Q: What does PET-OMat-S+D3(BJ) (machine-learned potential) give for YGaAl2N4 (space group P3m1) (-2% strain applied along the [0001] axis)?
A: The strain-induced change in total energy is 3.764 meV atom⁻¹ and the longitudinal stress in uniaxial tension (+) or compression (−) is -4.575 GPa.